optB88-vdW run on TiPtGe2 (Pmc21) finished: density of states within about 0.2 eV of the Fermi level = 0.599 states/eV per atom